Computed values

| Formula | Symmetry | Case | Theory | Remark | Substitution energy [eV] |
|---|---|---|---|---|---|
| Ba2CdH6 | I4/mmm, #139 | Zn_Cd, 1/5 substitution | PET-OMat-S (machine-learned potential) | - | -0.51 |
| kawazulite (Bi2Te2Se) | - | Re_Bi, 1/14 substitution | r2SCAN+rVV10 | doubtful | 2.40 |
| PtB | R-3m | Ga substituting for B, 1 in 14 | PET-MAD-S 1.6 (machine-learned potential) | - | 0.40 |
| B5N3As2 | Cm, #8 | Sb_As (site 1 of 2), 1/6 substitution | PET-OMat-S (machine-learned potential) | - | 2.77 |
| cubic niobium-tin | - | Sb_Nb, 1/24 substitution | HSE06 | - | -0.01 |
| Cu4In3AlSe8 | P1, #1 | Pb_In (site 1 of 3), 1/6 substitution | r²SCAN | - | 1.22 |
| ScTe | P63/mmc | Cl substituting for Te (site 2 of 2), 1 in 16 | MS0 | - | 0.39 |
| LaPd2Al3 | P6/mmm | In substituting for Pd, 1 in 12 | MACE-MPA-0 (machine-learned potential) | - | 1.99 |
| MgAg2InF7 weberite | - | Cd_In, 1/4 substitution | PET-OMat-S (machine-learned potential) | - | 2.11 |
| LaAgCdP2 | P3m1 | Co substituting for Ag, 1 in 9 | r2SCAN+rVV10 | - | 0.29 |
| La8Ge5Te | I-4, #82 | Sn_Ge (site 1 of 2), 1/10 substitution | r²SCAN | - | 0.24 |
| BaMgZn2Al2 | P-3m1, #164 | In_Zn, 1/8 substitution | r2SCAN+SOC | doubtful: it includes the strain energy of another functional's geometry | 0.01 |
| InFeF3 | Pm-3m, #221 | Rh_Fe, 1/7 substitution | r²SCAN | doubtful: the cells may differ in a second way, such as a distortion that only some of them made, so their differences needn't come from the stated change | 1.65 |
| Ir7Al | Fm-3m, #225 | Sn_Al, 1/4 substitution | PBEsol | - | 1.88 |
| RbTlCdSe2 | C2/m, #12 | As_Se (3-fold site), 1/12 substitution | PBEsol | - | 1.92 |
| Cu3Au-type Ni3Sn | - | As_Sn, 1/8 substitution | rSCAN | doubtful: it includes the strain energy of another functional's geometry | 0.01 |
| In3Ga3As4Sb2 | Pm, #6 | Te_As (site 4 of 4), 1/8 substitution | optB88-vdW | doubtful: it includes the strain energy of another functional's geometry | 0.07 |
| HfWSi | Pnma, #62 | C_Si, 1/8 substitution | r²SCAN | - | 2.14 |
| LuMn6Sn6 | P6/mmm, #191 | Pb_Sn (site 2 of 3), 1/18 substitution | r²SCAN | - | 0.41 |
| zinc metasilicate ilmenite | - | Ga_Zn, 1/8 substitution | PBEsol | - | 1.74 |
| Y3NiIn2Ga3 | P31m, #157 | Al_Ga, 1/9 substitution | LDA | doubtful: it includes the strain energy of another functional's geometry | -0.04 |
| GeBi4Se7 | P-3m1, #164 | Zn_Bi (site 2 of 2), 1/12 substitution | r2SCAN+rVV10 | - | 0.51 |
| SnSi7 | Pmm2 | As substituting for Si (site 4 of 7), 1 in 28 | mBEEF | doubtful: it includes the strain energy of another functional's geometry | 0.51 |
| Ti4AuInC2 | P-6m2, #187 | Pb_In, 1/4 substitution | rev-vdW-DF2 | doubtful: it includes the strain energy of another functional's geometry | 0.24 |